| crystal | symmetry | system | theory | result |
|---|---|---|---|---|
| Ti4B3C | Pm-3m | - | PET-OMAD-S (machine-learned potential) | Hill shear modulus 88.92 GPa; E_Hill 231.6 GPa; elastic modulus C11 426.4 GPa; elastic modulus C12 79.65 GPa; elastic modulus C44 54.90 GPa; νH 0.302 |
| Ti2RuCoSb2 | R3m | - | SevenNet-0 (machine-learned potential) | Hill shear modulus 28.13 GPa; E_Hill 78.37 GPa; elastic modulus C11 160.2 GPa; elastic modulus C12 106.7 GPa; elastic modulus C13 104.1 GPa; elastic modulus C33 149.3 GPa |
| MnCo2B4 | Immm | - | MACE-MPA-0 (machine-learned potential) | Hill shear modulus 150.6 GPa; E_Hill 378.8 GPa; νH 0.258; polycrystalline longitudinal elastic wave velocity vl 8.187 km s⁻¹; transverse acoustic velocity vT in polycrystalline form 4.678 km s⁻¹; θD from the mean sound velocity 792.4 K |
| Tl2ZnSnSe4 | I-42m | - | r2SCAN | Hill shear modulus 14.84 GPa; E_Hill 38.12 GPa; elastic modulus C11 45.27 GPa; elastic modulus C12 18.69 GPa; elastic modulus C13 15.79 GPa |
| LaPtGe2Si | I4mm | - | PET-OMat-S (machine-learned potential) | Hill shear modulus 44.57 GPa; E_Hill 116.9 GPa; elastic modulus C11 158.3 GPa; elastic modulus C12 73.01 GPa; elastic modulus C13 78.86 GPa; elastic modulus C33 151.3 GPa |
| Ga2BP2As | I-4m2 | cell parameters taken from Al2BP2As | PBEsol | Hill shear modulus 60.40 GPa; E_Hill 148.7 GPa; elastic modulus C11 181.5 GPa; elastic modulus C12 31.44 GPa; elastic modulus C13 57.65 GPa |
| WOs2Ni | P4/mmm | cell parameters taken from WFe2Ni | MACE-MPA-0 (machine-learned potential) | Hill shear modulus 276.0 GPa; E_Hill 738.1 GPa; elastic modulus C11 1039 GPa; elastic modulus C12 527.3 GPa; elastic modulus C13 672.3 GPa; elastic modulus C33 996.7 GPa |
| MgSc3Pt2 | P4/mmm | - | PET-OMat-S (machine-learned potential) | Hill shear modulus 38.49 GPa; E_Hill 100.2 GPa; elastic modulus C11 144.2 GPa; elastic modulus C12 91.03 GPa; elastic modulus C13 61.24 GPa; elastic modulus C33 88.29 GPa |
| Ca2LaPt2PdCd3 | Amm2 | - | PET-OMat-S (machine-learned potential) | Hill shear modulus 27.13 GPa; E_Hill 71.89 GPa; νH 0.325; polycrystalline longitudinal elastic wave velocity vl 3.539 km s⁻¹; transverse acoustic velocity vT in polycrystalline form 1.803 km s⁻¹; θD from the mean sound velocity 210.7 K |
| Sr2CuO2I | R-3m | - | PBEsol | Hill shear modulus 19.31 GPa; E_Hill 51.30 GPa; elastic modulus C11 82.74 GPa; elastic modulus C12 40.10 GPa; elastic modulus C13 30.68 GPa |
| In6NP3As2 | Pm | - | MACE-MPA-0+D3(BJ) (machine-learned potential) | Hill shear modulus 26.17 GPa; E_Hill 69.82 GPa; νH 0.334; empirical-model Hv 3.951 GPa; polycrystalline longitudinal elastic wave velocity vl 4.438 km s⁻¹; transverse acoustic velocity vT in polycrystalline form 2.215 km s⁻¹ |
| Cs2SnCl5Br | I4mm | cell parameters taken from Cs2GeCl5Br | PET-MAD-S 1.6 (machine-learned potential) | Hill shear modulus 7.30 GPa; E_Hill 18.78 GPa; elastic modulus C11 25.21 GPa; elastic modulus C12 5.97 GPa; elastic modulus C13 12.26 GPa; elastic modulus C33 20.62 GPa |
| krypton (Kr) | R-3m | - | rVV10 | Hill shear modulus 2.71 GPa; E_Hill 6.97 GPa; energy relative to fcc -0.01 meV per atom; νH 0.286 |
| Co2BiSbO8 | Immm | - | MACE-MPA-0 (machine-learned potential) | Hill shear modulus 57.63 GPa; E_Hill 149.2 GPa; νH 0.294; polycrystalline longitudinal elastic wave velocity vl 5.401 km s⁻¹; transverse acoustic velocity vT in polycrystalline form 2.915 km s⁻¹; θD from the mean sound velocity 425.9 K |
| AgHgInTe3 | Cm | - | MACE-MPA-0 (machine-learned potential) | Hill shear modulus 11.32 GPa; E_Hill 30.68 GPa; νH 0.355; polycrystalline longitudinal elastic wave velocity vl 2.840 km s⁻¹; transverse acoustic velocity vT in polycrystalline form 1.347 km s⁻¹; θD from the mean sound velocity 137.0 K |
| SrAuO2 | Cmmm | - | MACE-MPA-0 (machine-learned potential) | Hill shear modulus 34.62 GPa; E_Hill 91.58 GPa; νH 0.323; polycrystalline longitudinal elastic wave velocity vl 4.025 km s⁻¹; transverse acoustic velocity vT in polycrystalline form 2.060 km s⁻¹; θD from the mean sound velocity 272.0 K |